Calculated properties

* thermal ALD of NiAl on Al-terminated NiAl(100) from Ni(iPr-dad)2, then Al(N(CH3)2)3, then H2, doses: 10 Pa for 2 s then 100 Pa for 10 s then 100 Pa for 10 s, with 5 s purges, iPr-dad: 1,4-diisopropyl-1,4-diazabutadiene: a mean-field microkinetic model on r²SCAN+rVV10//rev-vdW-DF2 (worse than guessing on published processes) (remark: this model missed its lab check; the model has no sink for the precursor's carbon, so any that stays limits growth; no growth of NiAl, with solid C favoured; that may be false, as this functional puts deposition too far uphill) net Al growth per cycle (100 °C) 0.00 atoms/nm², net Ni growth per cycle (100 °C) 0.00 atoms/nm²
* thermal ALD process for Ni2Al3 with Ni(PF3)4 as the first precursor and Al(CH3)3 as the second reactant on Al-terminated Ni2Al3(10-11), doses: 10 Pa for 2 s then 100 Pa for 10 s, with 5 s purges: a mean-field microkinetic model on rev-vdW-DF2 (worse than guessing on published processes) (remark: this model missed its lab check; saturation is unsure, as dense layers rebuild the surface; no growth of Ni2Al3, with solid C favoured; that may be false, as this functional puts deposition too far uphill; not yet steady) net Al growth per cycle (300 °C) 0.014 atoms/nm², net Ni growth per cycle (300 °C) 0.00 atoms/nm²